Simulation summary

| crystal | space group | system | theory | remark | work function [eV] |
|---|---|---|---|---|---|
| HfMoAs4(010) surface | Cm | 6.7 Å film | RPBE | - | 4.33 |
| TaMn2Al(110) surface | Fm-3m | 6.3 Å film | LDA | - | 4.96 |
| CuSnO2 | P4mm | two-dimensional structure, 1 layer | r²SCAN+SOC | doubtful | 5.06 |
| Ti | - | (10-10) film, about 13 Å thick, with Nb for the outermost Ti | PBE | - | 4.04 |
| HfNbO4 | I-4m2 | (100) surface, 6.0 Å film | PBEsol | - | 2.98 |
| RuCoSi2 | - | (001) film, about 9 Å thick, with Ni for the outermost Ru | PBEsol | - | 4.70 |
| TiIrSi2(010) surface | P21/m | 4.0 Å film | PBEsol | - | 4.92 |
| palladium ditelluride (PdTe2) | Pa-3 | (001)-oriented surface, 10.2 Å film | PBE | - | 4.55 |